Calculated properties

[r²SCAN] Pt9Zn2In intermetallic (#123), neutral Pt vacancy defect (site 1 of 4), 24-atom simulation cell: density of states within about 0.4 eV of the Fermi energy = 0.749 states/eV per atom
[PBEsol] V8Ga4BC3 (R3m): density of states within about 0.4 eV of the Fermi energy = 0.520 states/eV per atom, enthalpy of mixing ΔH_mix from the R3m end members V2GaC and V2GaB = -5.865 meV atom⁻¹
[r²SCAN] AmOCl (P4/nmm), neutral Cl vacancy, 24-atom cell (remark: doubtful): density of states within about 0.4 eV of the Fermi energy = 0.767 states/eV per atom, spin polarisation near the Fermi level = 100 %
[r²SCAN] titanium sulfide (TiS2), Ta replacing Ti in a sheet, dopant: Ta, 11.1%: density of states within about 0.4 eV of the Fermi energy = 0.347 states/eV per atom